Computed values

## O4TiZr (P21, No. 4)
DFT-PBE results
average distance from Ti to its 7 nearest neighbors: 2.071 angstrom